Within a dielectric-dependent hybrid with spin–orbit coupling, a β-Ga₂O₃/β-Al₀.₇₅Ga₁.₂₅O₃ heterostructure, pseudomorphic on β-Al₀.₇₅Ga₁.₂₅O₃(001) (remark: this method failed a lab check: barrier for holes) is found to have a hole barrier from the first layer into the second of 0.0394 eV. Within a dielectric-dependent hybrid with spin–orbit coupling, a BaTiO₃/BiScO₃ heterostructure, pseudomorphic on AgNbO₃(001) is found to have a hole barrier from the first layer into the second of -0.834 eV, a calculated first layer's gap of 3.20 eV and a calculated second layer's gap of 3.61 eV. Within HSE06 with spin–orbit coupling, Al0.5Ga0.5N/In0.25Al0.625Ga0.125N on GaN(10−10) (remark: this method failed a lab check: barrier for holes) is found to have a hole barrier from the first layer into the second of -0.104 eV. an Al₀.₄₃₇₅Ga₀.₅₆₂₅As/MgS₀.₅₆₂₅Se₀.₄₃₇₅ heterostructure, pseudomorphic on Al₀.₃₇₅Ga₀.₆₂₅As(110) was studied in HSE06 with spin–orbit coupling, where its hole barrier from the first layer into the second equals 2.06 eV, its calculated first layer's gap equals 1.91 eV and its calculated second layer's gap equals 3.89 eV.